First-principles data

Q: What does r²SCAN give for an O atom (bonded to 3 In and 1 Ga; 3.23 Å from the defect) at an O vacancy (charge 0; the missing O was bonded to 2 Ga and 1 Zn; nearest metals Zn at 1.5 Å, Ga at 1.5 Å, Ga at 2.6 Å, In at 3.3 Å and In at 3.8 Å) in amorphous InGaZnO4 of low density (5.24 g/cm³) (remark: such values missed their lab check; a learned potential made the glass; includes a lasting rearrangement of the glass)?
A: The ¹⁷O quadrupole coupling constant (C_Q) is 1.96 MHz and the quadrupolar asymmetry parameter η_Q is 0.63.